Computed values

gaseous SnMe2Br2, name: dibromodimethyltin | ωB97M-V//ωB97X-D3(BJ) (remark: not checked against measurements) | vertical ionization energy 10.06 eV | adiabatic ionisation energy 9.41 eV | adiabatic electron affinity EA_ad 1.33 eV | vertical electron detachment energy of the anion 2.86 eV
CH₂NH* on Mo(111) | detailed balance with unit sticking on optB88-vdW//rev-vdW-DF2 (remark: the same calculation in rev-vdW-DF2 missed its lab check on binding energies) | log10 of the desorption rate constant in s⁻¹ at 200 °C -6.9 | log10 of the desorption rate constant in s⁻¹ at 300 °C -2.7 | log10 of the desorption rate constant in s⁻¹ at 400 °C 0.2
Hf(0001)/w-Al₀.₇₅Sc₀.₂₅N(0001)/Hf(0001) junction in short circuit, 8-cation-layer film, minority cations ordered in zigzag chains, hcp-Hf electrodes strained to the film lattice, monodomain | spin-polarized r2SCAN+rVV10 on geometries relaxed without spin (remark: the same calculation in HSE06 missed its lab check; an interface reacted) | electron barrier Φe at the interface with negative bound polarization charge 1.03 eV | electron SBH at the interface on the head side of the polarization vector 1.83 eV | hole Schottky barrier height with polarization pointing away from the interface 3.14 eV | EF − EV at the interface that the polarisation points towards 2.33 eV
low-density amorphous InGaZnO₄ (5.53 g/cm³), O atom (bonded to 1 In, 1 Ga and 1 Zn; 2.88 Å from the defect) at an O vacancy holding two H (charge +2; as one H on metal and a hydroxyl; the missing O was bonded to 1 In and 2 Ga; nearest metals Ga at 1.7 Å, In at 2.2 Å, Ga at 2.5 Å, Zn at 3.0 Å and Ga at 3.5 Å) | HSE06 on r2SCAN geometries (remark: such values missed their lab check; a learned potential made the glass) | C_Q(¹⁷O) -4.59 MHz
Y on the Al site at the 180° domain boundary on the (213̄0) plane in wurtzite AlN, IDB* inversion domain boundary, kinks every 2½ unit cells, wall step by motion of these kinks, defect charge 0, 1 defect per 123 Å² of wall | r2SCAN+rVV10 | shortest Y bond length at the most stable site at the domain wall 2.15 angstrom | AIM charge of Y (Bader partitioning) at its optimal site at the domain wall 1.98 e | smallest Y bond length, lower-energy domain 2.16 angstrom | Bader charge on Y in the energetically favored domain 1.97 e
clean TiN(100) vs. amorphous Si₃N₄ (4.3 NH₂/nm², 4.3 NH/nm²), initial uptake of RuO4 after the inhibitor bis(dimethylamino)dimethylsilane (100 Pa; a layer with a one-molecule gap in each cell wherever it stays), p_precursor = 10 Pa | transition-state theory on r2SCAN+rVV10 (no better than guessing on published processes) (remark: this method missed its lab check on sticking probabilities; first steps on ideal surfaces, not a film's selectivity; one patch of a glass that a learned potential made; the limits are for a further step that takes 1 s or no time; the slab has a lower form; this approach missed its lab check on selectivity; uptake on TiN(100) is rough) | lower limit of log10(uptake rate on TiN(100) / uptake rate on Si₃N₄) at 150 °C 7.5 | lower limit of log10(uptake rate on TiN(100) / uptake rate on Si₃N₄) at 250 °C 6.9 | lower limit of log10(uptake rate on TiN(100) / uptake rate on Si₃N₄) at 350 °C 6.4 | upper limit of lg(R_TiN(100)/R_Si₃N₄) at T = 150 °C 10.4 | upper limit of lg(R_TiN(100)/R_Si₃N₄) at T = 250 °C 9.2 | upper limit of lg(R_TiN(100)/R_Si₃N₄) at T = 350 °C 8.4
reaction cyclo[CH2CH2CH2CHCH2CH2CHCH]* → cod* + H* on Si-terminated PtSi(011) (axes b < a < c), cod: 1,5-cyclooctadiene | r2SCAN+rVV10//rev-vdW-DF2 (remark: not checked against measurements) | energy of reaction with all species adsorbed separately 0.16 eV
Cu (111), bare, reaction Ru(tmm)(CO)3 → Ru(tmm)(CO)2* + CO* (Ru(tmm)(CO)3 = tricarbonyl(trimethylenemethane)ruthenium) at a full inhibitor layer of benzenethiol (bound by PhSH → C6H5S* + ½ H2; 5.4 per nm²), less one molecule per cell,, supercell area of 1.48 nm² | optB88-vdW//r2SCAN+rVV10 (remark: not checked against measurements; a higher saddle may lie on the way; a lower path may exist; the inhibitors move aside, over an unknown barrier) | apparent activation energy relative to the separated reactants 3.64 eV | Ea from the adsorbed state 4.19 eV | increase in TS energy caused by the inhibitor, relative to the uninhibited surface, each at its best site 3.68 eV
amorphous SiO₂ with 4.1 OH per 100 Å² of surface, reaction [C2H3O2]* + WF6 → F* + [C2H3O2]WF5 at a full inhibitor layer of acetic acid (bound by AcOH + OH* → C2H3O2* + H2O; 3.4 per nm²), less one molecule per cell,, supercell area of 1.45 nm² | ωB97M-V//r2SCAN+rVV10 (remark: not checked against measurements; one patch of a glass that a learned potential made; the slab has a lower form) | adsorbed-product state energy with respect to the isolated reactants -0.96 eV | reaction energy from the separated reactants to the separated products 0.04 eV
amorphous HfO2 with 6.7 OH per nm², reaction ZrCl4 → ZrCl3* + Cl*, 1.19 nm² cell, gas at 10 Pa | transition-state theory on rev-vdW-DF2//r2SCAN+rVV10 (remark: this method missed its lab check on sticking probabilities; includes a surface proton's move; one patch of a glass that a learned potential made; the product can fall back, so it assumes a further step that takes 1 s) | common logarithm of the net per-site reaction rate in s⁻¹ at 150 °C, competition from other reactions ignored -3.6 | common logarithm of the net per-site reaction rate in s⁻¹ at 250 °C, competition from other reactions ignored -2.8 | common logarithm of the net per-site reaction rate in s⁻¹ at 350 °C, competition from other reactions ignored -2.2 | common logarithm of the net per-site reaction rate in s⁻¹ at 450 °C, competition from other reactions ignored -2.0
transition state of the gas-phase ligand exchange Si(CH3)3(N(CH3)2) + AlCl3 → SiCl(CH3)3 + Al(N(CH3)2)Cl2, singlet pathway | ωB97X-D3(BJ) | length of the breaking Si–N bond 2.46 angstrom | Si-N Mayer bond order (breaking bond) 0.31 | length of the breaking Al–Cl bond 2.26 angstrom | Al-Cl Mayer bond order (breaking bond) 0.66 | Si-Cl distance (forming bond) 2.30 angstrom | Mayer bond order of the forming Si-Cl bond 0.67
bare W(110), reaction HfCp(NMe2)3 → C11H22HfN3* + H* (by C-H scission; HfCp(NMe2)3 = (cyclopentadienyl)tris(dimethylamido)hafnium) at a full inhibitor layer of trimethoxy(propyl)silane (bound by Si(nPr)(OMe)3 → SiC5H13O2* + CH2O* + ½ H2; 2.0 per nm²), 1.48 nm² cell | optB88-vdW//r2SCAN+rVV10 (remark: not checked against measurements; the inhibitors move aside, over an unknown barrier) | apparent activation energy relative to the separated reactants 0.65 eV | Ea from the adsorbed state 1.81 eV | increase in TS energy caused by the inhibitor, relative to the uninhibited surface, each at its best site 3.17 eV
missing Si atom close to the Si₃N₄/Si(001) heterointerface, d = 3.8 Å into Si from interface 2, 4 bonded Si neighbours | TASK (remark: one site in one model; includes a wider rearrangement of the stack; not converged with the cell's size; the same calculation in HSE06 missed its lab check) | defect effective U parameter centered on charge state 0 0.86 eV
Pd₅AgP (P4/mmm) | r2SCAN (remark: not checked against measurements) | ρ₀λ product along a (constant mean free path approximation) 13.0 ×10⁻¹⁶ Ω m² | ρ₀λ product along c (constant mean free path approximation) 13.0 ×10⁻¹⁶ Ω m² | directionally averaged resistivity–mean free path product, constant-λ approximation 13.0 ×10⁻¹⁶ Ω m²
gas-phase DI channel e⁻ + TiCl₂I → 2e⁻ + TiClI⁺ + Cl | B2GP-PLYP-D3(BJ)//ωB97X-D3(BJ) (remark: not checked against measurements) | thermochemical threshold at 0 K 12.34 eV
aqueous cleavage of the Si-O bond of Si(OH)2(O⁻)-OSiH3 (a cluster model of SiO2 in an alkali) by water (helped by H3PO4), 3 extra explicit H2O, [etchant] = 1 M, associative pathway | PBE0-D3(BJ)/SMD//B3LYP-D4 (remark: this method missed its lab check; in ωB97M-V/SMD it lies below a neighboring minimum, so is no barrier from that side) | ΔG(separated reactants → TS2) at 25 °C (H transfer) -11.9 kJ/mol | Gibbs energy ΔG of transition state 3 (hydrogen transfer step) with respect to infinitely separated reactants at 25 °C -8.3 kJ/mol
gas-phase reaction [W(OEt)5]2 → 2 W(OEt)5 | a collision-limit estimate on r2SCAN-D4//PBE0-D3(BJ) (remark: not checked against measurements; a ground state's spin is unsure) | upper-bound log10 k(p→∞) at 200 °C, with k in s⁻¹ 5.2 | upper-bound log10 k(p→∞) at 300 °C, with k in s⁻¹ 8.1 | upper-bound log10 k(p→∞) at 400 °C, with k in s⁻¹ 10.0
missing oxygen atom in amorphous In-Ga-Zn oxide with In, Ga and Zn in the atomic ratio 5:1:6, site-averaged, EF at the CBM, relative to ½O₂ | HSE06 (relaxed in HSE06) (remark: a learned potential made the glass; not checked against measurements) | E_f (q = +2) 2.80 eV
non-crystalline In-Ga oxide of metal composition In:Ga = 1:5, O atom (neighbours Ga at 1.86 Å (which has 3 O), Ga at 1.86 Å (4 O), Ga at 2.18 Å (4 O); 2.16 Å from the defect) at an O vacancy (charge +1; the missing O was bonded to 3 Ga; nearest metals Ga at 1.2 Å, Ga at 1.8 Å, Ga at 3.3 Å, Ga at 3.6 Å and Ga at 3.6 Å) | r2SCAN (remark: a learned potential made the glass; this form is never the stable one in HSE06) | s-projected atomic spin population (PAW sphere) 0.024 electrons | α minus β p-electron population in the atom's PAW sphere 0.085 electrons
the reaction CH3CH* → CH3* + CH* on Ni/Si-terminated NiSi(010) (axes b < a < c) | harmonic transition-state theory on rev-vdW-DF2 (remark: this method missed its lab check on barriers; the surface itself rearranges) | log10 of the forward rate constant in s⁻¹ at 200 °C -4.4 | log10 of the forward rate constant in s⁻¹ at 300 °C -1.4 | log10 of the forward rate constant in s⁻¹ at 400 °C 0.8 | log10 of the reverse reaction rate per site in s⁻¹ at unit coverages and 300 °C -3.2
(NH₂ + H)/Si(100)-(2×1) (1 NH₂ and 1 H per dimer, all NH₂ on the same side of the row), reaction aniline → NHPh* + H* (by N-H scission, opening one of the surface's Si-Si bonds), cell footprint 1.18 nm², gas pressure set to 10 Pa | transition-state theory on rev-vdW-DF2//r2SCAN+rVV10 (remark: this method missed its lab check on sticking probabilities; the saddle covers only part of the step) | Arrhenius parameter Ea for the rate constant from the adsorbed state at 250 °C 1.14 eV | log10(k/s⁻¹) from the adsorbed state at 250 °C 0.2 | log10 of the rate constant of the reverse reaction in s⁻¹ at 250 °C 0.7 | log₁₀ of the forward reaction rate per surface site (s⁻¹) at 250 °C, back reaction ignored -7.3
a free-standing (11-20) film of 10 cation layers cut from wurtzite (P63mc) ZnO, with 3 H2O taken up on each face per 29 Å² cell | r2SCAN+rVV10 (remark: not checked against measurements) | relative change in interlayer spacing from the bulk value for cation layers 1 and 2 (layer 1 at the surface, mean of the two faces) 1.9 % | relative change in interlayer spacing from the bulk value for cation layers 2 and 3 (layer 1 at the surface, mean of the two faces) -0.5 % | relative change in interlayer spacing from the bulk value for cation layers 3 and 4 (layer 1 at the surface, mean of the two faces) 0.3 % | relative change in interlayer spacing from the bulk value for cation layers 4 and 5 (layer 1 at the surface, mean of the two faces) -0.1 % | relative change in interlayer spacing from the bulk value for cation layers 5 and 6 (layer 1 at the surface, mean of the two faces) 0.1 %
amorphous mixed oxide of indium, gallium and zinc in the atomic proportions 4:2:3, In atom (bonded to 5 O; 3.14 Å from the defect) at interstitial H (charge -1; as H on metal; nearest metals In at 1.7 Å, In at 2.4 Å, In at 3.1 Å, Zn at 3.3 Å and Zn at 3.6 Å) | HSE06 on r2SCAN geometries (remark: such values missed their lab check, which had only other elements; a learned potential made the glass; usually not the lowest form at this charge; the sign means little, as η is near 1) | ¹¹⁵In nuclear quadrupole coupling constant (C_Q) -336 MHz
the reaction SiClN(CH3)2* → N(CH3)2* + SiCl* on Si-terminated TaSi2(10-12) | RPBE//rev-vdW-DF2 | ETS − EIS, with the adsorbed reactant as initial state 0.30 eV